BiIn2SbTe6 in Cm / rVV10 / volume 33.9 Å³/atom
orthorhombic ordered Mg0.5Zn0.5O in Pmmn, +1.5% equibiaxial strain in (100) / DFT (LDA) / volume 9.4 Å³/atom
tetragonal Ni4AuGa3 in P4/mmm / SevenNet-l3i5 (machine-learned potential) / volume 13.0 Å³/atom
RhCu in Amm2 / AM05 / volume 12.6 Å³/atom
cubic MgPb3O4 in P-43m / DFT-r2SCAN / volume 18.9 Å³/atom
rhombohedral ordered Sc0.5Al0.5N in R3m, at 3 GPa / PET-OMAD-S (machine-learned potential) / volume 12.1 Å³/atom
orthorhombic Ni5Al3 in Cmmm / optB88-vdW / volume 11.7 Å³/atom
cubic BaSrTi2O6 in Fm-3m / PET-OMAD-S+D3(BJ) (machine-learned potential) / volume 11.9 Å³/atom
tetragonal GeSe2 in I4_1/amd / DFT (LDA) / volume 21.3 Å³/atom
tetragonal LaPdGeC in P4/nmm / r2SCAN+D3(BJ)-ATM / volume 18.3 Å³/atom
monoclinic Ba2MgCdZn2Se6 in C2/m, +1.6% equibiaxial strain in (010) / DFT-PBEsol / volume 25.5 Å³/atom
orthorhombic Sn2Ge5C in Cmm2, -0.8% equibiaxial strain in (100) / PET-OMat-S (machine-learned potential) / volume 23.0 Å³/atom